DFT results

CsAlSeS [Ama2]; DFT-r2SCAN; V/N: 36.5 Å^3/atom
SnO2 [Pmn2_1]; DFT-PBEsol; calculated smallest direct gap: 1.028 eV; vs expt.: SnO2 (rutile, P42/mnm): band gap 3.7 eV